Calculated properties

oxygen interstitial (O_i) in a-InGaZnO₄ quenched at a rate of 270 K/ps, at a site where it rests at charge 0 as a peroxide ion, with O bonded to In at 2.18 Å, In at 2.21 Å, and O bonded to In at 2.11 Å by r2SCAN (remark: a learned potential made the glass; not checked against measurements, and a related check on crystals missed; a single hole may be bound too weakly; one site in one model) => effective electron–electron correlation energy U -0.63 eV